Simulation summary

| Crystal | Space group | System | Functional | Directionally averaged tensile surface stress [N/m] |
|---|---|---|---|---|
| D022 VAl3 | I4/mmm | (112) surface, ending in VAl3 over VAl3 | DFT-r2SCAN | 2.4 |
| B2 NiGa | Pm-3m | (111) surface, ending in half a plane of Ni over Ga | DFT-r2SCAN | 3.3 |
| CuLa₂S₄ | P2₁/c, no. 14 | (111̄) surface, terminated by S over Cu (out of CuS), S (out of CuS), S, La, S, La and S | DFT-r2SCAN | 0.9 |
| CeCr2Al20 | Fd-3m | (110) surface, ending in half a plane of CrAl over 2 Al | DFT-r2SCAN | 2.0 |
| CeNiGa6 | P4/mmm | (102) surface, ending in Ga over 2 Ga | DFT-r2SCAN | 1.2 |
| trigonal yttrium oxysulfide | - | (0001) surface, terminated by O over Y | DFT-r2SCAN | 4.3 |
| UCoGa | P-62m | (10-10) surface, ending in half a plane of UCoGa over Ga | DFT-r2SCAN | 1.0 |
| Cu₂Ba₄O₇ | P2₁/c, no. 14 | (100) surface, terminated by Ba₂O₂ over Cu₂O₃ | DFT-r2SCAN | 1.8 |
| VB₃ | R3̄m, no. 166 | (101̄4) surface, terminated by B over V, B and B | DFT-r2SCAN | 2.0 |
| monoclinic tantalum ditelluride | C2/m, no. 12 | (401̄) surface, terminated by Te over Te, TaTe and Ta | r2SCAN+rVV10 | 0.4 |
| ZnHf₂ | I4/mmm, no. 139 | (101) surface, terminated by a half-occupied layer of Zn over Hf | DFT-r2SCAN | 2.3 |
| HoCo2In | Pmma | (001) surface, ending in In over Ho | DFT-r2SCAN | 0.7 |